{"formula": "m-ZrO₂", "case": "Cr atom occupying a Zr lattice site (CrZr), q = -2, S = 2, approximate C1 symmetry", "xc": "DD-PBE0 on HSE06 geometries", "total net spin on chromium atoms [electrons]": 3.70, "total net spin on oxygen atoms [electrons]": 0.24, "total net spin on zirconium atoms [electrons]": 0.06}